First-principles data

CuSi2P3 (P3m1, trigonal), neutral phosphorus vacancy (next to 1 Cu and 3 Si), 24-atom simulation cell, with respect to the elemental phases
functional: PBE
formation energy E_f: 1.04 eV

MoW2TaN4 (P3m1, trigonal), neutral molybdenum-on-tungsten antisite (site 1 of 2), 32-atom simulation cell, with respect to the elemental phases
functional: revPBE
remark: doubtful: it includes the strain energy of another functional's geometry
formation energy E_f: -0.28 eV